RPBE on rescaled r2SCAN geometries run on W [Im-3m, cubic], freestanding (110) thin film (t = 1.12 nm), 5 atomic layers, with 7 H atoms/nm² adsorbed in an ordered layer on the top face (remark: this method missed its lab check on elements' work functions) finished: electron work function W, mean of the top and bottom sides = 4.54 eV
DFT-HSE06 run on zircon-type ZrSiO4, point defect La_Zr, charge +1, spin 1, about C1 symmetry, nucleus: Si with 4 O at 1.60 to 1.65 Å, 1.65 Å from the atom with the most spin (remark: the defect's images may have set the spin's place; the isotropic part lacks core polarization) finished: Si-29 contact hyperfine constant = 12.4 MHz, A_dip(²⁹Si) (A∥ = A_iso + 2A_dip) = -0.55 MHz
PBEsol on HSE06 geometries run on GaN/SiO2 heterostructure formed on the polar surfaces of GaN, O vacancy (charge +2; 2.7 Å into the amorphous SiO2 from the interface at the N face (000-1) of GaN; nearest its centre are O at 1.7 Å, Si at 1.9 Å and O at 2.4 Å) in a stack (remark: atoms' shifts narrowly missed their lab check; one small model of the interface) finished: initial-state O 1s BE with the defect minus that without it, for one atom 2.8 Å from the defect center = 0.85 eV, initial-state Si 2p BE with the defect minus that without it, for one atom 2.9 Å from the defect center = 0.61 eV, initial-state O 1s BE with the defect minus that without it, for one atom 3.1 Å from the defect center = 0.61 eV, initial-state O 1s BE with the defect minus that without it, for one atom 3.2 Å from the defect center = 0.99 eV, defect-induced Si 2p BE shift without final-state effects (one atom 3.2 Å from the defect center, lower signed value of the 2 site types there) = 1.93 eV, defect-induced initial-state Si 2p binding-energy shift for one atom 3.2 Å from the defect center (higher-valued of 2 site types at that distance) = 2.21 eV
DFT-r2SCAN run on amorphous Ga-Zn oxide (Ga:Zn = 1:1), O atom (neighbours Ga at 1.80 Å (which has 4 O), Zn at 1.95 Å (4 O), Zn at 1.98 Å (4 O); 3.4 Å from the defect) at an O vacancy (charge 0; the missing O was bonded to 2 Ga and 1 Zn; nearest metals Ga at 1.5 Å, Ga at 1.7 Å, Zn at 2.5 Å, Ga at 3.5 Å and Ga at 3.8 Å) (remark: not checked against measurements; a learned potential made the glass; with the core hole its sign may differ) finished: O 1s BE shift (initial state only) vs. mean O BE of the defect-free film = -0.01 eV, O 1s BE shift (initial state only, same atom, defective minus pristine) = -0.56 eV
DFT-HSE06 run on AlN, point defect K_Al, charge -1, spin 1/2, about Cs symmetry, nucleus: Al with 4 N at 1.88 to 1.90 Å, 3.2 Å from the atom with the most spin, mean of 2 alike finished: ²⁷Al quadrupolar coupling constant = 2.25 MHz, asymmetry of the EFG tensor = 0.77, spin-up minus spin-down electron count in the atom's Voronoi cell = -0.001 electrons
HSE06 ΔSCF on r2SCAN+rVV10 geometries run on (101) face of alpha-cristobalite SiO2 carrying 4.9 hydroxyls per square nanometre as single silanols, surface O atom (bonded to Si, and to Ni of the adsorbate; level with the adsorbate-free surface's top heavy atom) beside the adsorbed product of the step O-Ni(C5H5)* + HCOOH → O-Ni(O2CH)* + CpH (earlier: NiCp2 binds at O-H and loses Cp as CpH), coverage 0.61 per nm² (remark: its lab check passed, but had no case like this; the product may have lower forms) finished: O 1s BE (vs. E_vac of the adsorbate-free surface, one-point calibration to experiment) = 536.34 eV, O 1s chemical shift referenced to the substrate's own O 1s line = -1.62 eV
PBEsol at r2SCAN's lattice run on ordered Hf0.5Zr0.5O2 [Pc, monoclinic], (Si_Hf + F_O) complex, polar orthorhombic phase, Hf and Zr in alternate (001) planes, charge +1, at a 3-fold site of O, C1 symmetry, local vibrational mode: the 3rd highest of 3, mostly of atoms other than the defect's Si and F (remark: its lab check passed, but had no case like this) finished: harmonic wavenumber = 818 cm^-1
DFT-r2SCAN run on tetragonal (P42/nmc) ZrO2 co-doped with 6.25 at.% Zn and 6.25 at.% Mo (cation basis), stress-free, one quasi-random Zr28Zn2Mo2O64 cell (remark: not checked against measurements; the tetragonal cell is distorted, and is tetragonal only on average; the cell is held, and may deform if free) finished: direction-averaged optical permittivity = 5.11
DFT-r2SCAN run on amorphous InGaZnO4 (cooled at 270 K/ps), O atom (bonded to 1 In, 1 Ga and 2 Zn; 3.99 Å from the defect) at an O vacancy (charge +2; the missing O was bonded to 1 In, 1 Ga and 1 Zn; nearest metals Zn at 1.9 Å, In at 2.2 Å, Zn at 2.5 Å, Ga at 3.1 Å and Zn at 3.4 Å) (remark: such values missed their lab check; a learned potential made the glass; includes a lasting rearrangement of the glass) finished: ¹⁷O quadrupolar coupling constant C_Q = 3.41 MHz, asymmetry ηQ of the quadrupole coupling tensor = 0.44
DFT-r2SCAN run on bulk CdTe (F-43m) in which 3.12% of the tellurium sites are occupied by phosphorus (impurity density 4.5×10²⁰ cm⁻³), periodic array of neutral dopants, at the undoped r2SCAN+rVV10 lattice, no spin-orbit coupling (remark: the same calculation in HSE06 missed its lab check) finished: calculated ΔEg on doping (host-like band edges) = -0.030 eV
RPBE run on isolated Ta adatom at the B-type step (triangular microfacet) on Rh(111) (remark: the adatom is metastable, as it's lower once it enters or rearranges the surface) finished: relative energy of the lower-edge step site (terrace = 0) = -0.829 eV
DFT-HSE06 run on monoclinic HfO2 [P21/c], Y on Hf's site next to interstitial H, net spin 1 μB at charge +1 and 0 μB at charge 0 (remark: the host also self-traps holes; from an extrapolated curve; such barriers missed their lab check, and real ones can be far lower) finished: classical hole trapping barrier from configuration-coordinate potential energy curves, defect charge 0 before capture = 0.14 eV, Marcus hole-capture barrier, q = 0 = 0.16 eV
DFT-r2SCAN run on TiSi2 [Cmcm, orthorhombic], point defect Os_i finished: QTAIM atomic charge q(Os) = -3.51 e, Os site moment, m(Os) = 0 Bohr magnetons, relaxation volume = 27.9 Å^3, d_min(Os-Si) = 2.22 Å, d_min(Os-Ti) = 2.78 Å
RPBE//r2SCAN+rVV10 run on amorphous Si3N4 with 4.3 NH2 and 4.3 NH per nm², etch step (*N)2SiF2 + HF(g) + H2O(g) → (*N)SiF3 + *NH + H2O(g) (HF breaking the Si-N back bond, with H2O as the proton's relay; once the site has reacted with 1 HF), at the Si that starts bonded to F at 1.59, F at 1.60, N at 1.71 and N at 1.73 Å, whose 1.71 Å bond breaks, 1.16 nm² cell (remark: r2SCAN+rVV10 missed its lab check on barriers; its edge-sharing tetrahedra may be unusually reactive; one patch of a glass that a learned potential made; one site of one small amorphous model; the surface is metastable, as it has a lower form) finished: barrier height relative to the separated reactants = 0.93 eV, E(TS) − E(adsorbed products) = 1.51 eV
RPBE run on OsAl [Pm-3m, cubic], rearranged defect that replaces one Al with N (remark: not checked against measurements; may not be converged with the cell's size; may depend on the cell's size; probably only metastable against splitting into two defects) finished: formation energy relative to that of off-center N on Al's site = -0.05 eV
DFT-r2SCAN run on interstitially incorporated Mo in amorphous Y2Si2O7, charge +2, mean over cells (remark: a learned potential made the glass) finished: Q_Bader(Mo) at the saddle point of the migration path = 1.39 e, net spin moment at the transition state of migration = 4 Bohr magnetons, closest-atom distance from Mo in the transition-state configuration for migration = 2.13 Å, E_strain of the glass (transition state of migration) = 3.20 eV
PBEsol on HSE06 geometries run on 4H-SiC, (Cl_C + B_Si) complex, 4H polytype, charge +1, spin 1/2, on the hexagonal site of C and the quasi-cubic site of Si, about C1 symmetry, nucleus: Si with 4 C at 1.89 to 1.90 Å and 1 Si at 2.64 Å, 2.64 Å from the atom with the most spin finished: spin-up minus spin-down electron count in the atom's Voronoi cell = 0.046 electrons
binary-encounter-Bethe (BEB) theory on G0W0 levels//ωB97X-D3(BJ) run on gaseous ZnMe(CH2Ph), name: (benzyl)(methyl)zinc (remark: not checked against measurements) finished: total electron-impact ionization cross section Q_ion(70 eV) = 23.4 Å², total electron-impact ionization cross section Q_ion(100 eV) = 22.8 Å², total electron-impact ionization cross section Q_ion(200 eV) = 18.4 Å², total electron-impact ionization cross section Q_ion(500 eV) = 11.2 Å², total electron-impact ionization cross section Q_ion(1000 eV) = 6.90 Å²
HSE06 on r2SCAN geometries run on amorphous In-Ga mixed oxide with a molar In-to-Ga ratio of 1:2, Ga atom (with a share of the trapped electrons; neighbours O at 1.86, 1.93 and 2.01 Å; nearest metal Ga at 2.59 Å; 2.78 Å from the defect) at interstitial H (charge -1; as a hydroxyl; nearest metals Ga at 2.5 Å, In at 2.7 Å, Ga at 2.8 Å, Ga at 3.0 Å and In at 3.1 Å) (remark: such values missed their lab check; a learned potential made the glass; metals trap two of the electrons, and in HSE06 such forms are almost never as stable as charge +1; the sign means little, as η is near 1) finished: C_Q (e²qQ/h) of ⁷¹Ga = 25.7 MHz, asymmetry ηQ of the quadrupole coupling tensor = 0.93
harmonic transition-state theory on RPBE//rev-vdW-DF2 run on SiHCl3* → SiHCl2* + Cl* step on Si-terminated Mo3Si(110) at a CO precoverage of 3.0 nm⁻², 1.35 nm² cell (remark: DFT didn't follow the whole path) finished: log10 of the backward rate constant in site⁻¹ s⁻¹ at 300 °C and unit coverages = 4.2
DFT-HSE06 run on β-Ga2O3 [C2/m, monoclinic], (V_O + C_O) complex, charge -1, spin 1/2, on the O site with 3 Ga at a mean 1.91 Å and the O site with 4 Ga at a mean 2.01 Å, about Cs symmetry, nucleus: O with 3 Ga at 1.83 to 1.93 Å, 1.86 Å from the atom with the most spin, mean of 2 alike (remark: this charge is never the stable one) finished: principal component of A(¹⁷O) with the smallest absolute value = -44.6 MHz, intermediate-magnitude principal value of the ¹⁷O hyperfine tensor = -45.3 MHz, ¹⁷O HFC principal value Aii (greatest in magnitude) = -77.6 MHz, core correction A1c to the ¹⁷O Fermi-contact hyperfine coupling = 7.97 MHz
DFT-r2SCAN run on hexagonal La2O3 [P-3m1], N on O's site next to Si on La's site, charge 0, at a 4-fold site of O, C1 but nearly Cs symmetry, local vibrational mode: the highest of 5, mainly a stretch of Si-N (remark: its lab check passed, but had no case like this) finished: harmonic vibrational frequency shift on substituting ³⁰Si for the defect's ²⁸Si = -9.3 cm^-1, isotopic shift in harmonic frequency on replacing the defect's ¹⁴N with ¹⁵N = -18.0 cm^-1
HSE06+D3(BJ)//r2SCAN+rVV10 run on Rh6 adsorbed on clean wurtzite ZnO(10-10), lowest form found, unreacted with the surface (remark: the same calculation in r2SCAN+rVV10 missed its lab check; the intact adatom is only metastable; rests on an intact structure that is metastable against reacting with the surface; the program warned about an electronic state) finished: island binding energy per atom with respect to well-separated adatoms (> 0 if bound) = 1.19 eV
PBEsol ΔSCF on r2SCAN+rVV10 geometries run on clean (10-10) surface of GaN, C atom (in CHO2; bonded to H and 2 O) of reacted HCOOH (split into CHO2 (on Ga) and H (on N)), coverage 1.01 per nm² (remark: its lab check passed, but had no case like this; other products may be lower; less sure, as electrons probably drifted into a level that the hole pulls down) finished: C 1s BE (vs. E_vac of the adsorbate-free surface, one-point calibration to experiment) = 293.47 eV
ωB97M-V//ωB97X-D3(BJ) run on the gas-phase ligand exchange TiI4 + Ga(CH3)3 → Ti(CH3)I3 + Ga(CH3)2I finished: transmission coefficient κ (Eckart tunneling, highest TS, 100 °C) = 1, transmission coefficient κ (Eckart tunneling, highest TS, 200 °C) = 1, transmission coefficient κ (Eckart tunneling, highest TS, 300 °C) = 1, transmission coefficient κ (Eckart tunneling, highest TS, 400 °C) = 1
r2SCAN on HSE06 geometries run on zinc blende Si0.5Ge0.5 [F-43m, cubic], point defect Cr_i, an ordered alloy, charge +1, spin 5/2, about Td symmetry, nucleus: Cr with 4 Si at 2.51 Å and 6 Ge at 2.81 to 2.82 Å, part of the defect and with the most spin (remark: transition-metal guests' couplings missed their lab check; the orbital term is left out, and may be large; in a test radical the isotropic part was over 25% off the all-electron value) finished: isotropic component of the chromium-53 hyperfine tensor = 8.47 MHz, chromium-53 anisotropic hyperfine coupling T (A∥ = a_iso + 2T) = 0.00 MHz
DFT-r2SCAN run on Pt [Fm-3m], in tension along [100], other stresses relaxed (remark: a lower, probably false magnetic state was set aside) finished: d(Pt–Pt) (most elongated Pt–Pt bond, tensile strain ε = 0%) = 2.786 Å, d(Pt–Pt) (most elongated Pt–Pt bond, tensile strain ε = 1%) = 2.794 Å, d(Pt–Pt) (most elongated Pt–Pt bond, tensile strain ε = 2.5%) = 2.807 Å, d(Pt–Pt) (most elongated Pt–Pt bond, tensile strain ε = 5%) = 2.831 Å
r2SCAN with semicore states run on amorphous In-Ga-Zn-O (In:Ga:Zn = 5:1:6), O atom (bonded to 3 In and 1 Ga at 1.83 to 2.65 Å), defect-free, quenched sample 5 (remark: such values missed their lab check; a learned potential made the glass) finished: ¹⁷O quadrupolar coupling constant C_Q = 3.50 MHz
HISS run on •N≡Ga2Al dangling bond with an added H, near the interface of Si3N4 on polar-face Al0.25Ga0.75N, 1.0 Å into the Al0.25Ga0.75N from interface 2, the N face, (000-1), of Al0.25Ga0.75N against Si3N4 (remark: one site in one model; the defect moves or rebonds away from this site; a lower structure may be missing; not checked against measurements) finished: H binding energy Eb (free-atom reference, positive if bound, EF at Al0.25Ga0.75N midgap) = 3.59 eV, E_bind(H) (isolated-atom reference, exothermic positive, EF = E_CBM of Al0.25Ga0.75N) = 1.28 eV
DFT-r2SCAN run on Al3Ti [I4/mmm, tetragonal], (V_Ti + O_i) complex, D022 structure (remark: not checked against measurements) finished: E_f − E_f,min for O sites, Al-rich limit bounded by zero native defect formation energy = 0.00 eV, E_f − E_f,min for O sites, Ti-rich limit bounded by zero native defect formation energy = 1.46 eV, defect formation energy relative to the lowest-energy O site, with chemical potentials halfway between their extremes = 0.47 eV
DFT-r2SCAN run on H_i in a-SnO2, charge +1, as a hydroxyl whose O is bonded to Sn at 2.03 Å, Sn at 2.06 Å, with the next O 1.58 Å from H (remark: a learned potential made the glass; this method's wavenumbers just missed their lab check) finished: O-H stretching mode frequency (harmonic) = 2748 cm^-1, O–H bond length = 1.014 Å, net charge on H by Bader partitioning = 0.64 e
transition-state theory on r2SCAN+rVV10 run on hydroxylated α-Al2O3(0001) (5.1 nm⁻² terminal OH, 5.1 nm⁻² bridging OH), etch step *Al + *OH + HBr(g) → *Al-Br + H2O(g) (HBr turning OH into H2O), 1.37 nm² cell (remark: not checked against measurements; a barrierless path may exist; a higher saddle may lie on the way; other bonds change too; the products lie above the transition state; the saddle covers only a later part of the step) finished: log₁₀[k(25 °C)/s⁻¹] for crossing the barrier from the path's starting point = 10.1, log₁₀[k(250 °C)/s⁻¹] for crossing the barrier from the path's starting point = 11.0, log₁₀[k(600 °C)/s⁻¹] for crossing the barrier from the path's starting point = 11.5